Within HSE06 on r2SCAN geometries, a Ga atom (bonded to 4 O; 3.72 Å from the defect) at an O vacancy (charge 0; the missing O was bonded to 1 In, 2 Ga and 1 Zn; nearest metals Ga at 1.5 Å, Zn at 1.8 Å, In at 2.3 Å, Ga at 2.8 Å and Zn at 3.1 Å) in amorphous oxide with a metal composition of In:Ga:Zn = 1:4:1 (remark: such values missed their lab check; a learned potential made the glass) is found to have a C_Q(⁷¹Ga) of 5.3 MHz.
A Ga atom (bonded to 4 O; 3.66 Å from the defect) at interstitial H (charge -1; as H on metal; nearest metals Ga at 1.6 Å, Ga at 2.0 Å, Ga at 3.1 Å, Ga at 3.6 Å and Ga at 3.6 Å) in amorphous Ga2O3 was studied in LAK on r2SCAN geometries (remark: such values missed their lab check; a learned potential made the glass; usually not the lowest form at this charge), where its C_Q(⁷¹Ga) equals 16.3 MHz.
A Ga atom (bonded to 4 O; 2.29 Å from the defect) at interstitial H (charge -1; as a hydroxyl; nearest metals Ga at 2.3 Å, Zn at 2.4 Å, Zn at 2.6 Å, Zn at 2.7 Å and Zn at 2.9 Å) in amorphous gallium zinc oxide with an atomic Ga:Zn ratio of 1:1 was studied in LAK on r2SCAN geometries (remark: such values missed their lab check; a learned potential made the glass; metals trap two of the electrons), where its C_Q(⁷¹Ga) equals -18.5 MHz.
A Ga atom (bonded to 5 O; 2.55 Å from the defect) at an O vacancy (charge +2; the missing O was bonded to 1 In and 2 Ga; nearest metals In at 2.3 Å, Ga at 2.5 Å, Ga at 2.9 Å, Ga at 3.1 Å and Ga at 3.3 Å) in amorphous In-Ga oxide (In:Ga = 1:5) was studied in HSE06 on r2SCAN geometries (remark: such values missed their lab check; a learned potential made the glass; includes a lasting rearrangement of the glass), where its C_Q(⁷¹Ga) equals 36.8 MHz.
Within HSE06 on r2SCAN geometries, a Ga atom (bonded to 4 O; 3.92 Å from the defect) at interstitial H (charge -1; as a hydroxyl; nearest metals Ga at 2.2 Å, Zn at 2.5 Å, Ga at 2.5 Å, Ga at 2.7 Å and Ga at 3.1 Å) in amorphous gallium zinc oxide with an atomic Ga:Zn ratio of 5:1 (remark: such values missed their lab check; a learned potential made the glass; metals trap two of the electrons; includes a lasting rearrangement of the glass) is found to have a C_Q(⁷¹Ga) of -17.4 MHz.
A Ga atom (bonded to 4 O at 1.85 to 1.93 Å) in amorphous oxide with a metal composition of In:Ga:Zn = 2:3:1 (defect-free, quenched sample 3) was studied in LAK on r2SCAN geometries (remark: such values missed their lab check; a learned potential made the glass), where its C_Q(⁷¹Ga) equals 23.7 MHz.
A Ga atom (bonded to 4 O; 2.76 Å from the defect) at interstitial H (charge -1; as a hydroxyl; nearest metals Ga at 2.4 Å, Ga at 2.5 Å, Ga at 2.8 Å, In at 2.9 Å and In at 3.2 Å) in amorphous In-Ga oxide (In:Ga = 1:2) was studied in r²SCAN (remark: such values missed their lab check; a learned potential made the glass; metals trap two of the electrons, and in HSE06 such forms are almost never as stable as charge +1; includes a lasting rearrangement of the glass), where its C_Q(⁷¹Ga) equals 19.4 MHz and its EFG asymmetry parameter η equals 0.49.
Within LAK on r2SCAN geometries, a Ga atom (bonded to 4 O; 3.52 Å from the defect) at interstitial H (charge -1; as H on metal; nearest metals Ga at 1.6 Å, Ga at 2.5 Å, Zn at 2.6 Å, Ga at 2.9 Å and Ga at 3.1 Å) in amorphous gallium zinc oxide with an atomic Ga:Zn ratio of 2:1 (remark: such values missed their lab check; a learned potential made the glass; usually not the lowest form at this charge) is found to have a C_Q(⁷¹Ga) of -18.6 MHz.
Within LAK on r2SCAN geometries, a Ga atom (bonded to 5 O; to 6 O without the defect; 3.73 Å from the defect) at interstitial H (charge -1; as a hydroxyl; nearest metals Zn at 2.3 Å, Zn at 2.4 Å, Zn at 2.6 Å, Ga at 2.8 Å and Ga at 3.5 Å) in amorphous oxide with a metal composition of In:Ga:Zn = 1:2:1 (remark: such values missed their lab check; a learned potential made the glass; metals trap two of the electrons, and in HSE06 such forms are almost never as stable as charge +1; includes a lasting rearrangement of the glass) is found to have a C_Q(⁷¹Ga) of 14.8 MHz.